Computed values

| compound | space group | case | functional | remark | result |
|---|---|---|---|---|---|
| In2GaAsSb2 | P3m1 | +1.5% biaxial strain in the (0001) plane, other dimensions held | DFT-PBEsol | - | lowest optical phonon at the zone centre (negative if imaginary) 24.61 cm⁻¹ |
| KCO2H | Cmcm | - | DFT-r2SCAN | - | volume 13.7 Å³ per atom |
| Cu2ScAlSe4 | I-42m | +1.5% biaxial strain in the (001) plane | BLYP | - | computed band gap 1.04 eV |
| MgHgO2 | Pmmn | - | DFT-r2SCAN | - | density 8.602 g/cm³; lattice constant a 3.207 Å |
| CdTl4P4S | R3m | at 1 GPa | SevenNet-l3i5 (machine-learned potential) | without LO-TO splitting | top optical phonon 310 cm⁻¹ |
| black phosphorus | Cmce | -1.5% uniaxial strain along [100] | DFT (LDA) | - | lowest optical phonon at the zone centre (negative if imaginary) 113.8 cm⁻¹ |
| Al2GaB2P5 | Cm | - | DSH | - | computed band gap 1.22 eV |
| V4Nb | R-3m | - | PET-MAD-S 1.6 (machine-learned potential) | - | shear modulus (Hill average) 23.49 GPa; Young's modulus (Hill average) 66.69 GPa; elastic constant C11 164.1 GPa; elastic constant C12 119.7 GPa; elastic constant C13 129.3 GPa; elastic constant C33 158.4 GPa |
| SrSc2TiO6 | P-3m1 | on the lattice of SrSc2HfO6 | DFT (LDA) | - | computed band gap 1.71 eV |
| CsRbHgTe | F-43m | - | SevenNet-0+D3(BJ) (machine-learned potential) | - | bulk modulus 15 GPa |
| MgPtPdSi | Pmmm | - | HSE12s+SOC | - | computed band gap 0.00 eV |
| W2V4C5Si | P3m1 | - | DFT-r2SCAN | - | density 8.835 g/cm³; mean distance to the nearest neighbour 2.148 Å; lattice constant a 2.863 Å; lattice constant c 17.47 Å; mean distance from the V site to its first shell of neighbours 2.120 Å |
| SbGaSSe2 | R3m | - | r2SCAN+D3(BJ) | doubtful | hole mass (harmonic mean over directions) 0.833 m_e |
| TeSe2 | C2 | +1.6% uniaxial strain along [010] | SevenNet-l3i5+D3(BJ) (machine-learned potential) | doubtful: it relaxed to a cell whose proportions differ from the given one's by over 8% | volume 27.4 Å³ per atom |
| Na2InYI6 | R3 | - | DFT-r2SCAN | doubtful | hole mass (harmonic mean over directions) 3.387 m_e |
| TaNbSb2O10 | Amm2 | - | HISS | - | bulk modulus 94 GPa |